Crystal; Symmetry; System; Functional; Remark; Result
monoclinic HfO2; P21/c; Se on O's site, on the O site with 3 Hf neighbours at a mean 2.08 Å, net spin 0 μB at charge +6 and 1 μB at charge +5, in a metastable form at charge +5; r²SCAN; "it has rearranged away from the named sites; one charge is never the lowest (negative U); an unsure charge correction; the host also self-traps holes; such barriers missed their lab check, and real ones can be far lower"; "classical capture barrier from the configuration-coordinate curves (hole capture at charge +5) 0.19 eV; Marcus capture barrier (hole capture at charge +5) 0.10 eV"
NiCl₂ surface with (10-14) orientation; -; ligand transfer Cl* + Si(CH3)3(NMe2) → NMe2* + SiCl(CH3)3, which hands NMe2 to a top Ni atom (originally bonded to 5 Cl), periodic surface cell, 1.44 nm² in area; r2SCAN+rVV10; its electronic state is in doubt; "zero-point correction to the activation barrier (from the adsorbed state) -0.03 eV; zero-point correction to the transition-state energy (relative to the separated reactants) -0.03 eV"
amorphous InGaZnO_x (In/Ga/Zn molar ratio 4/2/3); -; "In atom (bonded to 6 O; 3.53 Å from the defect) at interstitial H (charge +1; as a hydroxyl; nearest metals Zn at 2.4 Å, In at 2.4 Å, In at 2.7 Å, In at 2.8 Å and In at 3.0 Å)"; r²SCAN; "such values missed their lab check, which had only other elements; a learned potential made the glass"; "quadrupole coupling C_Q of ¹¹⁵In -173 MHz; field-gradient asymmetry η 0.64"
gas-phase dissociative ionization e⁻ + Ga(acac) → Ga⁺ + acac + 2 e⁻; -; acac: acetylacetonato; PBE0-D3(BJ)//ωB97X-D3(BJ); not checked against measurements; thermochemical threshold energy at 0 K 10.29 eV
gas-phase dissociative electron attachment e⁻ + SiH(OEt) → Si(OEt) + H⁻; -; -; CCSD(T)//ωB97X-D3(BJ); not checked against measurements; thermochemical threshold energy at 0 K 2.46 eV
AlN:Mg,O (rock salt, Mg cation fraction 8.33%, O anion fraction 8.33%); -; zero pressure, one Al₄₄Mg₄N₄₄O₄ SQS; HSE06 on r2SCAN+rVV10 geometries; the same calculation in r2SCAN+rVV10 missed its lab check; energy relative to the wurtzite phase 247.1 meV per formula unit
alpha-quartz SiO2; P3221; interstitial Ir, net spin 1 μB at charge +2 and 2 μB at charge +1, in a metastable form at charge +1; HISS; "a lower electronic state was found; such values missed their lab check"; "vertical emission energy if radiative (electron capture at charge +2) 3.56 eV; vertical photoionization energy (electron release from charge +1) 7.26 eV; vertical emission energy if radiative (hole capture at charge +1) 1.72 eV; vertical photoionization energy (hole release from charge +2) 5.41 eV"
amorphous In-Zn oxide (In:Zn = 1:1); -; "In atom (neighbours O at 2.08, 2.10, 2.14, 2.27 and 2.32 Å; nearest metal In at 3.23 Å; 3.03 Å from the defect) at interstitial H (charge 0; as H on metal; nearest metals Zn at 1.7 Å, In at 2.1 Å, Zn at 2.4 Å, Zn at 2.9 Å and In at 3.0 Å)"; r²SCAN; "a learned potential made the glass; the structure isn't a minimum in HSE06; this method's Ga and In couplings were 30 to 70% too small in two measured radicals; the isotropic part lacks core polarization; this form is never the stable one in HSE06"; "isotropic ¹¹⁵In hyperfine coupling -46.3 MHz; principal ¹¹⁵In hyperfine value (smallest in size) -45.5 MHz; principal ¹¹⁵In hyperfine value (middle in size) -45.8 MHz; principal ¹¹⁵In hyperfine value (largest in size) -47.7 MHz"